DFT results

Formula	Space group	Functional	Result
orthorhombic Rh4Hf3Ge2Si2	No. 71	r2SCAN meta-GGA	mean atoms-in-molecules (AIM) basin volume for Hf 13.6 Å3; mean atoms-in-molecules (AIM) basin volume for Rh 17.7 Å3; mean atoms-in-molecules (AIM) basin volume for Ge 18.9 Å3; mean atoms-in-molecules (AIM) basin volume for Si 11.9 Å3
cubic Bi5Se8	No. 216	r2SCAN+rVV10	mean atoms-in-molecules (AIM) basin volume for Bi 25.1 Å3; mean atoms-in-molecules (AIM) basin volume for Se 37.6 Å3
monoclinic AlBa2Se4	No. 14	r2SCAN+rVV10	mean atoms-in-molecules (AIM) basin volume for Ba 27.4 Å3; mean atoms-in-molecules (AIM) basin volume for Al 6.1 Å3; mean atoms-in-molecules (AIM) basin volume for Se 37.8 Å3
trigonal CoTlSbCl6	No. 149	r2SCAN+U+rVV10	mean atoms-in-molecules (AIM) basin volume for Tl 32.9 Å3; mean atoms-in-molecules (AIM) basin volume for Co 10.7 Å3; mean atoms-in-molecules (AIM) basin volume for Sb 18.7 Å3; mean atoms-in-molecules (AIM) basin volume for Cl 31.8 Å3
orthorhombic Zn3Ni2Ba	No. 63	r2SCAN meta-GGA	mean atoms-in-molecules (AIM) basin volume for Ba 25.9 Å3; mean atoms-in-molecules (AIM) basin volume for Ni 15.4 Å3; mean atoms-in-molecules (AIM) basin volume for Zn 16.4 Å3
UCr2Al20	Fd-3m	r2SCAN meta-GGA	mean atoms-in-molecules (AIM) basin volume for U 22.5 Å3; mean atoms-in-molecules (AIM) basin volume for Cr 19.2 Å3; mean atoms-in-molecules (AIM) basin volume for Al 15.3 Å3
hexagonal Ti5CSb3	No. 193	r2SCAN meta-GGA	mean atoms-in-molecules (AIM) basin volume for Ti 11.1 Å3; mean atoms-in-molecules (AIM) basin volume for C 12.9 Å3; mean atoms-in-molecules (AIM) basin volume for Sb 27.8 Å3
orthorhombic Ga5Ir3Sc2	No. 36	r2SCAN meta-GGA	mean atoms-in-molecules (AIM) basin volume for Sc 11.0 Å3; mean atoms-in-molecules (AIM) basin volume for Ir 24.1 Å3; mean atoms-in-molecules (AIM) basin volume for Ga 14.4 Å3
cubic Na3AsSe3	No. 198	r2SCAN+rVV10	mean atoms-in-molecules (AIM) basin volume for Na 9.8 Å3; mean atoms-in-molecules (AIM) basin volume for As 23.6 Å3; mean atoms-in-molecules (AIM) basin volume for Se 39.4 Å3
Ca2Pd2P	Immm	r2SCAN meta-GGA	mean atoms-in-molecules (AIM) basin volume for Ca 13.8 Å3; mean atoms-in-molecules (AIM) basin volume for Pd 23.8 Å3; mean atoms-in-molecules (AIM) basin volume for P 25.0 Å3
tetragonal Zn2PdRh2NiMg2	No. 115	r2SCAN meta-GGA	mean atoms-in-molecules (AIM) basin volume for Mg 5.0 Å3; mean atoms-in-molecules (AIM) basin volume for Ni 15.5 Å3; mean atoms-in-molecules (AIM) basin volume for Rh 20.4 Å3; mean atoms-in-molecules (AIM) basin volume for Pd 19.1 Å3; mean atoms-in-molecules (AIM) basin volume for Zn 12.2 Å3
orthorhombic Sc5CP2	No. 55	r2SCAN meta-GGA	mean atoms-in-molecules (AIM) basin volume for Sc 12.4 Å3; mean atoms-in-molecules (AIM) basin volume for C 19.4 Å3; mean atoms-in-molecules (AIM) basin volume for P 27.5 Å3
orthorhombic Sn2CuRh2	No. 51	r2SCAN meta-GGA	mean atoms-in-molecules (AIM) basin volume for Rh 17.5 Å3; mean atoms-in-molecules (AIM) basin volume for Cu 13.7 Å3; mean atoms-in-molecules (AIM) basin volume for Sn 18.6 Å3
Mn4CuAlC2	P-6m2	r2SCAN meta-GGA	mean atoms-in-molecules (AIM) basin volume for Mn 10.5 Å3; mean atoms-in-molecules (AIM) basin volume for Cu 14.9 Å3; mean atoms-in-molecules (AIM) basin volume for Al 13.6 Å3; mean atoms-in-molecules (AIM) basin volume for C 9.2 Å3
orthorhombic SrAlO4B	No. 56	r2SCAN meta-GGA	mean atoms-in-molecules (AIM) basin volume for Sr 17.7 Å3; mean atoms-in-molecules (AIM) basin volume for Al 3.6 Å3; mean atoms-in-molecules (AIM) basin volume for B 1.5 Å3; mean atoms-in-molecules (AIM) basin volume for O 17.0 Å3
monoclinic Ga2Au2Cu3	No. 12	r2SCAN meta-GGA	mean atoms-in-molecules (AIM) basin volume for Cu 11.9 Å3; mean atoms-in-molecules (AIM) basin volume for Au 19.3 Å3; mean atoms-in-molecules (AIM) basin volume for Ga 12.8 Å3
rhombohedral Mg8CaSr3	No. 160	r2SCAN meta-GGA	mean atoms-in-molecules (AIM) basin volume for Sr 24.4 Å3; mean atoms-in-molecules (AIM) basin volume for Ca 19.1 Å3; mean atoms-in-molecules (AIM) basin volume for Mg 34.5 Å3
tetragonal AlGa4Ag3Ba2	No. 115	r2SCAN meta-GGA	mean atoms-in-molecules (AIM) basin volume for Ba 26.5 Å3; mean atoms-in-molecules (AIM) basin volume for Ag 24.3 Å3; mean atoms-in-molecules (AIM) basin volume for Ga 22.4 Å3; mean atoms-in-molecules (AIM) basin volume for Al 16.6 Å3
monoclinic Pd2CuCl6	No. 15	r2SCAN+U+rVV10	mean atoms-in-molecules (AIM) basin volume for Cu 12.9 Å3; mean atoms-in-molecules (AIM) basin volume for Pd 17.6 Å3; mean atoms-in-molecules (AIM) basin volume for Cl 25.6 Å3
trigonal Al2Ga2AgCa	No. 164	r2SCAN meta-GGA	mean atoms-in-molecules (AIM) basin volume for Ca 14.0 Å3; mean atoms-in-molecules (AIM) basin volume for Ag 21.4 Å3; mean atoms-in-molecules (AIM) basin volume for Ga 27.2 Å3; mean atoms-in-molecules (AIM) basin volume for Al 13.0 Å3
orthorhombic InY2As	No. 63	r2SCAN+rVV10	mean atoms-in-molecules (AIM) basin volume for Y 17.2 Å3; mean atoms-in-molecules (AIM) basin volume for In 34.3 Å3; mean atoms-in-molecules (AIM) basin volume for As 36.1 Å3
monoclinic C10H15N3O2	No. 13	r2SCAN+rVV10	mean atoms-in-molecules (AIM) basin volume for C 9.1 Å3; mean atoms-in-molecules (AIM) basin volume for H 5.9 Å3; mean atoms-in-molecules (AIM) basin volume for O 16.4 Å3; mean atoms-in-molecules (AIM) basin volume for N 11.5 Å3
orthorhombic Al5InSc6	No. 71	r2SCAN meta-GGA	mean atoms-in-molecules (AIM) basin volume for Sc 12.8 Å3; mean atoms-in-molecules (AIM) basin volume for In 28.8 Å3; mean atoms-in-molecules (AIM) basin volume for Al 26.2 Å3
tetragonal CuNiTi	No. 107	r2SCAN meta-GGA	mean atoms-in-molecules (AIM) basin volume for Ti 9.6 Å3; mean atoms-in-molecules (AIM) basin volume for Ni 14.4 Å3; mean atoms-in-molecules (AIM) basin volume for Cu 13.9 Å3
MgRuP	P4/nmm	r2SCAN meta-GGA	mean atoms-in-molecules (AIM) basin volume for Mg 6.2 Å3; mean atoms-in-molecules (AIM) basin volume for Ru 17.7 Å3; mean atoms-in-molecules (AIM) basin volume for P 23.0 Å3
orthorhombic Ba2BN2H	No. 62	r2SCAN meta-GGA	mean atoms-in-molecules (AIM) basin volume for Ba 26.8 Å3; mean atoms-in-molecules (AIM) basin volume for B 3.9 Å3; mean atoms-in-molecules (AIM) basin volume for N 22.8 Å3; mean atoms-in-molecules (AIM) basin volume for H 14.6 Å3
Tl3SmHo2S6	C2/m	r2SCAN+rVV10	mean atoms-in-molecules (AIM) basin volume for Tl 29.4 Å3; mean atoms-in-molecules (AIM) basin volume for Sm 17.6 Å3; mean atoms-in-molecules (AIM) basin volume for Ho 15.3 Å3; mean atoms-in-molecules (AIM) basin volume for S 29.0 Å3
orthorhombic Zn4Ca3Sr3	No. 38	r2SCAN meta-GGA	mean atoms-in-molecules (AIM) basin volume for Sr 24.1 Å3; mean atoms-in-molecules (AIM) basin volume for Ca 25.6 Å3; mean atoms-in-molecules (AIM) basin volume for Zn 42.9 Å3
monoclinic PuBa2O5	No. 15	r2SCAN+U	mean atoms-in-molecules (AIM) basin volume for Ba 24.9 Å3; mean atoms-in-molecules (AIM) basin volume for Pu 14.3 Å3; mean atoms-in-molecules (AIM) basin volume for O 15.9 Å3
Ti5Al2Sb	I4/mcm	r2SCAN meta-GGA	mean atoms-in-molecules (AIM) basin volume for Ti 13.7 Å3; mean atoms-in-molecules (AIM) basin volume for Al 20.9 Å3; mean atoms-in-molecules (AIM) basin volume for Sb 29.0 Å3
orthorhombic Nb5Ti5Sb6	No. 38	r2SCAN meta-GGA	mean atoms-in-molecules (AIM) basin volume for Ti 11.8 Å3; mean atoms-in-molecules (AIM) basin volume for Nb 18.4 Å3; mean atoms-in-molecules (AIM) basin volume for Sb 25.8 Å3
monoclinic Be2Cs2O3	No. 14	r2SCAN meta-GGA	mean atoms-in-molecules (AIM) basin volume for Cs 36.7 Å3; mean atoms-in-molecules (AIM) basin volume for Be 1.6 Å3; mean atoms-in-molecules (AIM) basin volume for O 21.3 Å3